N_O point defect close to the interface of amorphous HfO2 on amorphous InGaZn4O7, site in the amorphous InGaZn4O7 film, 4.0 Å off interface 2, bonds to 1 gallium and 2 zinc by hybrid DFT (HSE06) (remark: one site in one model; a metastable level; the glass itself may hold the carrier; not converged with the cell's size; this method missed its lab check; includes rebonding) => vertical transition level relative to the a-InGaZn4O7 valence band maximum, q = +1 → +2 0.32 eV, E(q = +2, geometry of q = +1) − E(q = +2, relaxed geometry) 1.88 eV, configuration-coordinate difference ΔQ between the +2 and +1 charge states 13.8 amu^½ Å